Simulation summary

Calculations on B2Ga2In3N7 in R3m, no. 160 with DFT-HSE06 yield a calculated band gap of 1.01 eV.